Simulation summary

- hydroxylated hexagonal La2O3(0001), with 10.0 OH per nm², Al atom (in CH3Al; bonded to C, and to 3 O of the surface) of the adsorbed product of the step O-H* + O-AlMe2* → (O)2AlMe* + CH4 (earlier: AlMe3 monomer binds at O-H and loses Me as CH4), coverage 0.83 per nm²: r²SCAN+rVV10 (remark: one of several forms of this termination; the surface is metastable, as it has a lower form; the product may have lower forms) bond length Al-C 1.96 Å, shortest bond length Al-O (to the surface) 1.76 Å, longest bond length Al-O (to the surface) 1.84 Å, height above the adsorbate-free surface's top heavy atom 0.6 Å